DFT results

At the r2SCAN meta-GGA level, an O atom (bonded to 1 In and 2 Ga; 3.37 Å from the defect) at an O vacancy (charge 0; the missing O was bonded to 3 In and 1 Ga; nearest metals In at 1.6 Å, In at 2.2 Å, In at 2.5 Å, Ga at 2.6 Å and Zn at 3.4 Å) in amorphous InGaZnO4 of low density (4.75 g/cm³) (remark: not checked against measurements; a learned potential made the glass; with the core hole its sign may differ) shows an initial-state O 1s core-level binding energy shift relative to the O average in the defect-free film of -0.23 eV and a ΔE_B(O 1s, initial state) with respect to the same site in the defect-free cell of -0.06 eV.

According to r²SCAN+rVV10, monoclinic ZrO2, space group P21/c, doped with aluminum (6.25% of cation sites) and containing 1.56% compensating oxygen vacancies (Zr30Al2O63 SQS supercell, one configuration, matched to the polar phase's (001) plane at +1% biaxial strain, own lowest-energy orientation) has a mean Bader charge on Al atoms of 2.59 e, a mean Bader charge on Zr atoms of 2.68 e and a mean Bader charge on O atoms of -1.36 e.